HSE06 hybrid DFT run on diamond cubic Si (space group Fd-3m), Y on Si's site, charge 0, spin 1/2, about C1 symmetry (remark: sensitive to the k-mesh) finished: net spin on all the Si atoms = 0.95 electrons, net spin on all the Y atoms = 0.05 electrons